Computed values

* SrTeO4 [P2/c], (001) surface, 10.6 Å film: PBEsol electron affinity 4.27 eV
* Zr3Se4, thin film exposing the (001) face, about 12 Å thick: PBEsol density of states within about 0.2 eV of the Fermi level 0.400 states/eV per atom
* hexagonal Ta5CN4 [P-6m2], F_{N} defect (site 2 of 2), 1 in 16: r2SCAN+SOC substitution energy 1.89 eV
* Ti3Te5 [P-1], neutral Ti vacancy (site 4 of 4), 32-atom cell: r2SCAN density of states within about 0.4 eV of the Fermi level 0.606 states/eV per atom
* tetragonal Sc2Rh4ZnAgB [I4mm]: r2SCAN+rVV10 theoretical band gap 0.00 eV
* LaPtNi2 [C2/m], neutral La vacancy (16-fold site), 36-atom cell: r2SCAN density of states within about 0.4 eV of the Fermi level 0.686 states/eV per atom, spin polarisation near the Fermi level -34.07 %, net spin moment of the cell 5.73 μB, largest spin moment on one atom 0.501 μB
* orthorhombic RhCu5 [Cmmm], neutral V_{Rh} defect, 36-atom cell: r2SCAN+SOC density of states within about 0.4 eV of the Fermi level 0.470 states/eV per atom
* tetragonal Au5Ag [P4/mmm], Mg_{Ag} defect, 1 in 4: PBEsol density of states within about 0.4 eV of the Fermi level 0.295 states/eV per atom
* orthorhombic Y3Zn2Al3 [Cmcm]: r2SCAN density of states within about 0.4 eV of the Fermi level 0.629 states/eV per atom
* (11-20)-oriented rhombohedral Ru2IrCo4 surface [R3m], 6.5 Å film: r2SCAN (remark: doubtful) work function 4.48 eV
* YFeF6 [C2/m]: r2SCAN+rVV10 largest spin moment on one atom 4.162 μB
* tetragonal Ta8Ag [I4/mmm], Li_{Ag} defect, 1 in 5: HSE06 density of states within about 0.4 eV of the Fermi level 0.708 states/eV per atom
* rhombohedral V8W5 [R-3m], neutral Vac_{W} defect (6-fold site), 52-atom cell, V-rich: PBEsol formation energy 2.16 eV
* trigonal ordered BaIn0.75Ga0.25Bi [P3m1]: LDA (remark: doubtful: it includes the strain energy of another functional's geometry) formation energy -0.68 eV/atom
* moissanite-6H (SiC), Nb_{Si} defect (site 2 of 3), 1 in 24: Hartree-Fock (remark: doubtful: a hybrid seldom loses a moment, so this one has probably kept a false state from its start) net spin moment of the cell 0.000 μB, largest spin moment on one atom 0.000 μB
* GdCo9Si2 [I41/amd], Fe substituting for Co (12-fold site), 1 in 18: PBEsol lattice constant a 9.550 Å, lattice constant c 6.199 Å, mean distance from the doped site to its 12 nearest neighbours 2.567 Å, change in volume per atom 0.483 %